Crystal	Theory	Remark	Result
Mo(321) with adsorbed Mo(CH3)F5	rev-vdW-DF2	some starts fell apart, so it may be short-lived	shortest bond from adsorbate Mo to surface Mo 2.72 Å; shortest bond from adsorbate C to surface Mo 2.37 Å; shortest bond from adsorbate F to surface Mo 2.09 Å; Mo-C bond length within the adsorbate 2.41 Å; longest Mo-F bond length within the adsorbate 2.10 Å
MoO(NH)(ads) on β-Mo2N(001) (Mo/N-term.)	rev-vdW-DF2	-	shortest bond from adsorbate Mo to surface Mo 2.65 Å; shortest bond from adsorbate N to surface Mo 2.09 Å; shortest bond from adsorbate O to surface Mo 2.02 Å; Mo-N bond length within the adsorbate 1.90 Å; N-H bond length within the adsorbate 1.02 Å; Mo-O bond length within the adsorbate 1.86 Å
MoH adsorbed on Si-terminated Mo3Si(110)	rev-vdW-DF2	-	shortest bond from adsorbate Mo to surface Mo 2.45 Å; shortest bond from adsorbate Mo to surface Si 2.48 Å; shortest bond from adsorbate H to surface Mo 1.88 Å; Mo-H bond length within the adsorbate 1.89 Å